Hg10Zn6TcO17(OH) [P1, triclinic] / r²SCAN / energy of formation: -0.79 eV/atom
Eu2MoO6 [C2/c] / r²SCAN / energy of formation: -2.83 eV/atom